1. CuPt-ordered GaP$_{0.5}$As$_{0.5}$(11$\bar{2}$0) slab, 4.0 Å film: PET-OMat-S+D3(BJ) (machine-learned potential) surface energy σ 0.7 J m-2
2. B1 yttrium nitride(001) slab, 7.4 Å film: SevenNet-l3i5 (machine-learned potential) surface energy σ 1.0 J m-2
3. BaTiNi$_2$Sb$_2$(11$\bar{2}$0) slab in R3m, 4.3 Å film: DFT (PBEsol) surface energy σ 1.0 J m-2
4. D019 Mg$_{0.25}$Cd$_{0.75}$(0001) slab, 5.1 Å film: DFT (PBE) surface energy σ 0.4 J m-2
5. dhcp La in P63/mmc, (0001) surface, 6.1 Å film: CHGNet 0.3.0 (machine-learned potential) surface energy σ 0.4 J m-2
6. iron palladium(10$\bar{1}$0) slab in R$\bar{3}$m, 3.9 Å film: DFT (PBE) surface energy σ 1.6 J m-2
7. ordered Sc$_{0.5}$In$_{0.5}$N(110) slab in P4/mmm, 9.1 Å film: DFT (PBEsol) surface energy σ 1.0 J m-2
8. InAlO$_3$(11$\bar{2}$0) slab in R3c, 10.3 Å film: DFT (PBE) (remark: doubtful: it includes the strain energy of another functional's geometry) surface energy σ 1.2 J m-2
9. ordered SnS$_{0.5}$Se$_{0.5}$(11$\bar{2}$0) slab in R$\bar{3}$m, 4.1 Å film: optB86b-vdW (remark: doubtful: it includes the strain energy of another functional's geometry) surface energy σ 0.3 J m-2
10. PdAu(11$\bar{2}$0) slab in R$\bar{3}$m, 10.1 Å film: DFT (PBEsol) (remark: doubtful: it includes the strain energy of another functional's geometry) surface energy σ 1.6 J m-2
11. ferroelectric lithium niobate(11$\bar{2}$0) slab in R3c, 10.4 Å film: DFT (PBE) surface energy σ 0.9 J m-2
12. BiSbSe$_3$(100) slab in Pnma, 11.6 Å film: r2SCAN meta-GGA (remark: doubtful: it includes the strain energy of another functional's geometry) surface energy σ 0.1 J m-2
13. bcc chromium(111) slab, 8.9 Å film: r2SCAN meta-GGA surface energy σ 3.7 J m-2; vs measured: Cr (Im-3m): mean surface energy 2.3 J/m² (solid-vapor, at the melting point)
14. In4GaAs2Sb3 in Cm, (010) surface, 8.9 Å film: PBEsol+D3 (remark: doubtful: it includes the strain energy of another functional's geometry) surface energy σ 0.6 J m-2
15. PtNiSi$_2$(010) slab in Pmc2$_1$, 5.9 Å film: r²SCAN+SOC (remark: doubtful: it includes the strain energy of another functional's geometry) surface energy σ 2.2 J m-2
16. Hg$_2$Zn$_3$S$_4$Se(010) slab in Imm2, 5.9 Å film: r²SCAN+D4 (remark: doubtful: it includes the strain energy of another functional's geometry) surface energy σ 0.5 J m-2